{"compound": "Ni3N", "space_group": "P6322, No. 182", "system": "(11-20)-oriented surface, t_film = 11.4 Å", "method": "HSE", "computed band gap [eV]": 0.00}
{"compound": "V5WRu4", "space_group": "P4/mmm", "system": "(110) surface, 8.5 Å film", "method": "GGA-PBEsol", "density of states within about 0.2 eV of the Fermi level [states/eV per atom]": 0.996}
{"compound": "3R beta-CuCNS", "space_group": "R3m", "system": "Ni substituting for Cu, 1 in 8", "method": "DD-RSH-CAM", "computed gap between filled and empty levels [eV]": 0.000, "net spin moment of the cell [μB]": 1, "largest spin moment on one atom [μB]": 1.284}
{"compound": "RhIrB2O6", "space_group": "R-3, No. 148", "system": "lead-for-iridium substitution, 1/4 substitution", "method": "HSE", "computed widest gap near the Fermi level [eV]": 1.759, "computed gap between filled and empty levels [eV]": 0.000}
{"compound": "SnSb2Te4", "space_group": "R-3m", "system": "Co substituting for Sn, 1 in 4", "method": "vdW-DF2", "remark": "doubtful: the moment doesn't fit the electron count, so bands are partly filled on this k-mesh", "net spin moment of the cell [μB]": 2.304, "largest spin moment on one atom [μB]": 1.681}
{"compound": "TaRuP", "space_group": "Pnma", "system": "Ir substituting for Ru, 1 in 8", "method": "PBEsol+DMFT", "largest lasting moment of a d shell in the paramagnet [μB]": 0.066, "largest instantaneous moment of a d shell [μB]": 1.462}
{"compound": "LaAuZnAs2", "space_group": "P3m1, No. 156", "system": "(11-20)-oriented surface, t_film = 6.5 Å", "method": "r2SCAN+SOC", "ionization potential [eV]": 4.16}
{"compound": "Zr2Pd9Zn", "space_group": "P4/mmm, No. 123", "method": "mBEEF", "density of states within about 0.4 eV of the Fermi level [states/eV per atom]": 0.489}